DFT results

1. tetragonal CoCu$_3$Ni [I4mm, #107]: EAM (force field) Hill shear modulus 60.16 GPa, VRH Young's modulus 157.4 GPa, c$_{11}$ 248.6 GPa, c$_{12}$ 57.68 GPa, c$_{13}$ 112.7 GPa, c$_{33}$ 169.7 GPa